First-principles data

Compound  Symmetry  Functional  Remark  Highest-frequency Γ mode without LO–TO splitting [1/cm]
rhombohedral SnGeSeTe  R3m, #160  MACE-MPA-0 (machine-learned potential)  without LO-TO splitting  168
tetragonal Sn3Ir4FeLa2  P-4m2, #115  r²SCAN  without LO-TO splitting  223